Simulation summary

Q: What does ωB97M-V/SMD//B3LYP-D4 give for the intermediate in the aqueous cleavage of the Si-C bond of Si(OH)3-CH2SiH3 (a cluster model of SiC or SiCO) by F⁻ (6 further explicit waters, etchant at 1 mol/L, associative path; at this point: adduct)?
A: The Wiberg bond index of the Si–C bond to the leaving group is 0.73, the central Si atomic charge (IAO) is 1.80 e, the leaving C atom charge (IAO) is -1.11 e and the WBI(Si–F, new bond) is 0.41.